Co2O3 (Ia-3), on the lattice of Mn2O3 by LDA -> electronic DOS in a window of about ±0.4 eV centered on the Fermi energy 0.961 states/eV per atom, spin polarisation in the vicinity of the Fermi level -40.88 %, maximum local spin moment 1.447 μB
D024 TiPt3, under biaxial strain of +2% in the (0001) plane, other dimensions fixed by PBEsol (remark: doubtful: the average over energy may be far from the value at the Fermi level itself, and can even change the other way) -> electronic DOS in a window of about ±0.4 eV centered on the Fermi energy 0.591 states/eV per atom
ZrSn3S7Te (P3m1), uniaxial strain ∥ [1-100]: -1.6% by HSE06 -> electronic DOS in a window of about ±0.4 eV centered on the Fermi energy 0.124 states/eV per atom
In2Au4BiSb (Amm2), +1.6% strain along [010], no Poisson relaxation by vdW-DF -> electronic DOS in a window of about ±0.4 eV centered on the Fermi energy 0.393 states/eV per atom